DFT results

Calculations on a Re substitutional on Si in 4H-carborundum (4H polytype, charge 0, spin 1/2, on the hexagonal site of Si, about Cs symmetry, nucleus: Si with 4 C at 1.88 to 1.90 Å, 3.12 Å from the atom with the most spin, mean of 2 alike) with HSE06 (remark: a mean over unlike nuclei or directions) yield a local spin population from Voronoi analysis of 0.006 electrons, a s-orbital spin population in the atom's PAW sphere of 0.001 electrons and a p-orbital spin population in the atom's PAW sphere of 0.003 electrons.
With DD-PBE0 on HSE06 geometries, we obtain for Mn on Ti's site in rutile TiO2 (space group P42/mnm) (charge -1, spin 2, about D2h symmetry, nucleus: Ti with 6 O at 1.89 to 2.00 Å, 2.9 Å from the atom with the most spin, mean of 2 alike) a local spin population from Voronoi analysis of 0.025 electrons.
Calculations on a Cu substitutional on B in c-boron nitride (charge 0, spin 1, about C2v symmetry, nucleus: Cu with 4 N at 1.79 to 1.82 Å, part of the defect and with the most spin) with DD-PBE0 on HSE06 geometries yield a local spin population from Voronoi analysis of 0.795 electrons.
Calculations on an O vacancy defect complexed with a Si substitutional on Y in cubic yttrium sesquioxide (space group Ia-3, #206) (charge 0, spin 1/2, on the Y site with 6 O at a mean 2.28 Å, about C1 symmetry, nucleus: Si with 2 O at 1.68 to 1.69 Å, part of the defect and with the most spin) with HSE06 (remark: this charge is never the stable one) yield a local spin population from Voronoi analysis of 0.420 electrons, a p-orbital spin population in the atom's PAW sphere of 0.122 electrons and an integrated d spin density inside the atomic PAW sphere of 0.010 electrons.
With HSE06, we obtain for N on O's site next to interstitial Cu in alpha-Al2O3 (space group R-3c) (charge +3, spin 3/2, about C1 symmetry, nucleus: Cu with 5 O at 1.91 to 1.98 Å, 1 N at 1.93 Å and 1 Al at 2.28 Å, part of the defect, 1.93 Å from the atom with the most spin) a local spin population from Voronoi analysis of 0.943 electrons, a s-orbital spin population in the atom's PAW sphere of -0.011 electrons, a p-orbital spin population in the atom's PAW sphere of -0.014 electrons and an integrated d spin density inside the atomic PAW sphere of 0.965 electrons.
With PBEsol on HSE06 geometries, we obtain for Bi on Si's site next to Pt on Si's site in diamond cubic Si (space group Fd-3m) (charge 0, spin 1/2, about Cs symmetry, nucleus: Pt with 3 Si at 2.31 to 2.33 Å and 1 Bi at 2.65 Å, part of the defect and with the most spin) (remark: the ground state is unsure) a local spin population from Voronoi analysis of 0.170 electrons.
Calculations on H in an interstitial position complexed with a Mg substitutional on Ga in GaP (gallium monophosphide) (charge -1, spin 1/2, about Cs symmetry, nucleus: P with 1 H at 1.55 Å, 3 Ga at 2.34 to 2.49 Å and 1 Mg at 2.49 Å, 2.49 Å from the atom with the most spin) with r²SCAN on HSE06 geometries (remark: this charge is never the stable one) yield a local spin population from Voronoi analysis of 0.145 electrons.
With DD-PBE0 on HSE06 geometries, we obtain for a W substitutional on Ti in tetragonal strontium titanium trioxide (charge +1, spin 1/2, about C1 symmetry, nucleus: Ti with 6 O at 1.88 to 2.02 Å, 3.92 Å from the atom with the most spin) (remark: some of the distortion may be the host's own) a local spin population from Voronoi analysis of 0.092 electrons.
Calculations on an Os substitutional on Hf in monoclinic hafnium(IV) oxide (charge +2, spin 1, about C1 symmetry, nucleus: Hf with 7 O at 2.02 to 2.23 Å, 3.44 Å from the atom with the most spin) with PBEsol on HSE06 geometries yield a local spin population from Voronoi analysis of 0.006 electrons.
Calculations on N on O's site next to Si on Hf's site in HfZrO4 (space group Pc) (polar orthorhombic phase, Hf and Zr in alternate (001) planes, charge 0, spin 1/2, on the O site with 2 Hf and 1 Zr at a mean 2.11 Å, about C1 symmetry, nucleus: Hf with 6 O at 2.10 to 2.22 Å and 1 N at 2.25 Å, 2.25 Å from the atom with the most spin) with PBEsol on HSE06 geometries (remark: this charge is never the stable one) yield a local spin population from Voronoi analysis of -0.001 electrons.
With DD-PBE0 on HSE06 geometries, we obtain for a N substitutional on O complexed with an Al substitutional on Ge in α-quartz germanium(IV) oxide (charge +1, spin 1/2, about C1 symmetry, nucleus: Ge with 4 O at 1.71 to 1.77 Å, 4.21 Å from the atom with the most spin) a local spin population from Voronoi analysis of 0.003 electrons.
With HSE06, we obtain for La on Hf's site next to La on Hf's site in HfSiO4 (space group I41/amd) (charge 0, spin 1, about C1 symmetry, nucleus: La with 8 O at 2.27 to 2.52 Å, part of the defect, 6.05 Å from the atom with the most spin) (remark: the defect's images may have set the spin's place) a local spin population from Voronoi analysis of 0.014 electrons, a s-orbital spin population in the atom's PAW sphere of 0.002 electrons, a p-orbital spin population in the atom's PAW sphere of 0.022 electrons and an integrated d spin density inside the atomic PAW sphere of -0.010 electrons.
Calculations on Co on Si's site in Si2N2O (space group Cmc21) (charge -1, spin 2, about C1 symmetry, nucleus: Si with 1 O at 1.63 Å and 3 N at 1.68 to 1.73 Å, 3.01 Å from the atom with the most spin) with PBEsol on HSE06 geometries yield a local spin population from Voronoi analysis of 0.014 electrons.
Calculations on H in an interstitial position complexed with a Nb substitutional on Zr in monoclinic zirconium(IV) oxide (space group P2_1/c, #14) (charge +1, spin 1/2, about C1 symmetry, nucleus: Nb with 7 O at 2.05 to 2.21 Å and 1 H at 2.34 Å, part of the defect and with the most spin) with DD-PBE0 on HSE06 geometries yield a local spin population from Voronoi analysis of 0.750 electrons.
With PBEsol on HSE06 geometries, we obtain for Rh in an interstitial position in GaN (gallium mononitride) (charge +2, spin 1/2, about Cs symmetry, nucleus: Rh with 6 N at 2.15 to 2.41 Å and 6 Ga at 2.29 to 2.72 Å, part of the defect and with the most spin) a local spin population from Voronoi analysis of 0.581 electrons.
With HSE06, we obtain for interstitial Ti in diamond-cubic Ge (space group Fd-3m) (at the measured lattice, charge +2, spin 1, about C3v symmetry, nucleus: Ge with 4 Ge at 2.44 to 2.45 Å, 6.19 Å from the atom with the most spin, mean of 6 alike) a local spin population from Voronoi analysis of 0.003 electrons, a s-orbital spin population in the atom's PAW sphere of 0.001 electrons and a p-orbital spin population in the atom's PAW sphere of 0.001 electrons.
With HSE06, we obtain for a Mn substitutional on La in hexagonal lanthanum sesquioxide (space group P-3m1, #164) (charge 0, spin 2, about C1 symmetry, nucleus: Mn with 4 O at 1.89 to 1.93 Å, part of the defect and with the most spin) a local spin population from Voronoi analysis of 3.829 electrons, a s-orbital spin population in the atom's PAW sphere of 0.050 electrons, a p-orbital spin population in the atom's PAW sphere of 0.033 electrons and an integrated d spin density inside the atomic PAW sphere of 3.650 electrons.
With PBEsol on HSE06 geometries, we obtain for F in an interstitial position complexed with a W substitutional on In in InGaZnO4 (indium gallium zinc oxide) (space group P2/m, #10) (Ga and Zn ordered in rows, charge +1, spin 1/2, on the In site with 6 O at a mean 2.19 Å, about Cs symmetry, nucleus: F with 2 In at 2.19 Å, 3 O at 2.21 to 2.46 Å and 1 Ga at 2.33 Å, part of the defect, 3.52 Å from the atom with the most spin) (remark: sensitive to the k-mesh) a local spin population from Voronoi analysis of -0.001 electrons.
With HSE06, we obtain for a Se substitutional on N in beta-trisilicon tetranitride (space group P6_3/m, #176) (charge +2, spin 1/2, on the N site with 3 Si at a mean 1.73 Å, about C3h symmetry, nucleus: Si with 3 N at 1.68 to 1.69 Å and 1 Se at 2.25 Å, 2.25 Å from the atom with the most spin, mean of 3 alike) a local spin population from Voronoi analysis of 0.001 electrons, a s-orbital spin population in the atom's PAW sphere of -0.001 electrons, a p-orbital spin population in the atom's PAW sphere of -0.004 electrons and an integrated d spin density inside the atomic PAW sphere of 0.001 electrons.
Calculations on a Mo substitutional on Ga in monoclinic gallium sesquioxide (charge 0, spin 3/2, on the Ga site with 6 O at a mean 2.00 Å, about Cs symmetry, nucleus: Mo with 6 O at 2.06 to 2.13 Å, part of the defect and with the most spin) with DD-PBE0 on HSE06 geometries yield a local spin population from Voronoi analysis of 2.457 electrons.
Calculations on Bi on Si's site in α-quartz SiO2 (space group P3221) (charge 0, spin 1/2, about C1 symmetry, nucleus: Bi with 4 O at 2.02 to 2.11 Å, part of the defect, 2.11 Å from the atom with the most spin) with HSE06 yield a local spin population from Voronoi analysis of 0.225 electrons, a s-orbital spin population in the atom's PAW sphere of 0.194 electrons, a p-orbital spin population in the atom's PAW sphere of -0.031 electrons and an integrated d spin density inside the atomic PAW sphere of 0.006 electrons.
Calculations on a Ta substitutional on Sn complexed with a Ga substitutional on Sn in rutile tin(IV) oxide (space group P4_2/mnm, #136) (charge +1, spin 1/2, about Cs symmetry, nucleus: Sn with 6 O at 2.00 to 2.19 Å, 2.19 Å from the atom with the most spin) with DD-PBE0 on HSE06 geometries yield a local spin population from Voronoi analysis of -0.006 electrons.
Calculations on vanadium in an interstitial position in zinc blende Si0.5Ge0.5 (space group F-43m, #216) (an ordered alloy, charge 0, spin 1/2, about C3v symmetry, nucleus: Si with 4 Ge at 2.39 to 2.40 Å, 4.6 Å from the atom with the most spin, mean of 6 alike) with r²SCAN on HSE06 geometries (remark: the ground state is unsure) yield a local spin population from Voronoi analysis of -0.004 electrons.